r2SCAN run on hexagonal Y₁₀Ga₃Te₃ [P6̄2m] finished: elastic constant (C11) = 129 GPa, elastic constant (C12) = 51.3 GPa, elastic constant (C13) = 32.5 GPa, elastic constant (C33) = 105 GPa, elastic constant (C44) = 40.5 GPa
r2SCAN run on orthorhombic CoGa₂Al [Cmcm] finished: elastic constant (C11) = 121 GPa, elastic constant (C12) = 93.8 GPa, elastic constant (C13) = 97.8 GPa, elastic constant (C22) = 264 GPa, elastic constant (C23) = 81.7 GPa, elastic constant (C33) = 184 GPa